{"formula": "CsSb2S4", "sg": "P-1", "xc": "r2SCAN+rVV10", "ΔEf [eV atom⁻¹]": -0.65}
{"formula": "tetragonal Mg(H2PO2)2·6H2O", "sg": "P4_2/nmc, tetragonal", "xc": "r2SCAN+rVV10", "density of states effective mass for electrons [mₑ]": 2.1, "CB effective density of states at 300 K [cm⁻³]": 7.4e+19, "energy distance from the lowest conduction band to the next [eV]": 0.00, "hole effective mass mh* [mₑ]": 6.2, "mh* (DOS) [mₑ]": 7.2, "NV (300 K) [cm⁻³]": 4.8e+20}
{"formula": "Ce4Ga2O4S5", "sg": "P1", "xc": "r²SCAN", "average Bader volume of Ce [Å³]": 17.2, "average Bader volume of Ga [Å³]": 17.8, "average Bader volume of O [Å³]": 11.6, "average Bader volume of S [Å³]": 26.2}
{"formula": "orthorhombic GaCu5Pt2", "sg": "Pbam, orthorhombic", "xc": "r²SCAN", "DOS at EF with SOC [per eV per atom]": 0.22}
{"formula": "tetragonal ordered SrSe0.8S0.2", "sg": "I4/mmm, tetragonal", "xc": "r2SCAN+rVV10", "electron eff. mass (ab plane) [mₑ]": 0.39, "conduction-band effective mass along c [mₑ]": 0.42}
{"formula": "rhombohedral BiGa3In3", "sg": "R-3, rhombohedral", "xc": "r²SCAN", "unscreened Drude plasma energy [eV]": 6.27, "minimum unscreened plasma energy over polarizations [eV]": 6.04, "lowest-energy plasmon [eV]": 12.19, "Q_LSP (−ε′/ε″) at 633 nm": 1.2, "solar absorptivity of the opaque material [%]": 16, "luminous transmittance T_lum for a 10 nm thin film [%]": 12}
{"formula": "tetragonal FeMnSi2", "sg": "P4/mmm, tetragonal", "xc": "r²SCAN", "magnetisation μ0M [T]": 0.19, "spin polarization ratio at the Fermi level [%]": -63}
{"formula": "rhombohedral NiGe64", "sg": "R-3m, rhombohedral", "xc": "r²SCAN", "shortest Ni–Ge bond length [Å]": 2.41, "minimum Ge–Ge interatomic distance [Å]": 2.45}